Simulation summary

r²SCAN+rVV10 predicts that Tl2HgTiSe4 [P2/m] has a calculated density of 7.97 g/cm3, a ΔE vs. competing phases of 78 meV per atom, an E_coh per atom of 3.30 eV per atom and a density of states at the Fermi energy of 0.11 per eV per atom.

DFT-r2SCAN gives ZrSn(BO3)2 [R-3] a calculated density of 4.48 g/cm3, a ΔE vs. competing phases of 81 meV per atom and an E_coh per atom of 6.46 eV per atom.